Calculated properties

Compound & System & Method & Remark & E(+2/0) − E$_V$, with E$_V$ of amorphous Hf$_{0.5}$Zr$_{0.5}$O$_2$ [eV] \\
\hline
V_O defect in the interface region of a-Hf$_{0.5}$Zr$_{0.5}$O$_2$ on a-SiO$_2$ & 1.2 Å into the amorphous Hf0.5Zr0.5O2 from interface 1 & TASK & one site in one model; a nearby site is lower; a lower state of another sort isn't counted; a lower structure may be missing; the same calculation in HSE06 missed its lab check & 3.61 \\